First-principles data

We ran r²SCAN on rhombohedral CdZnSnGeO6 in No. 146 (remark: doubtful: the cell and its end members may not have kept one structure) and found that its energy of mixing from CdZnSn2O6 and CdZnGe2O6 in the R3 structure is 5.053 meV/atom.
We ran SCAN on rhombohedral Cd2Zn2Sn3GeO12 in No. 146 (remark: doubtful: it includes the strain energy of another functional's geometry) and found that its energy of mixing from CdZnSn2O6 and CdZnGe2O6 in the R3 structure is 9.817 meV/atom.